First-principles data

## (100)-oriented Nb2Co2In surface (space group P4/mbm), 10.5 Å film
vdW-DF results
remark: doubtful: it includes the strain energy of another functional's geometry
surface energy: 2.02 J/m²

## Mo6PtAg (space group Pm-3)
PBEsol results
mean density of states in a window of roughly ±0.4 eV centred on E_F: 0.902 states/eV per atom